DFT results

According to r2SCAN+rVV10, an isolated In atom on the clean (101) surface of anatase-phase TiO₂ has a shortest distance to an O atom at the transition state of the lowest-barrier hop of 2.19 angstrom, a saddle-point height over the outermost atom of the clean surface, lowest-energy hopping path of 1.68 angstrom, an atoms-in-molecules (AIM) charge at the saddle point of the minimum-barrier hop of 0.80 e and an absolute Hirshfeld spin moment of the adatom at the saddle point of the easiest hop of 0.00 μB.